{"formula": "TiNb4MoSn2", "sg": "#115", "xc": "r2SCAN meta-GGA", "volume [Å³/atom]": 18.1}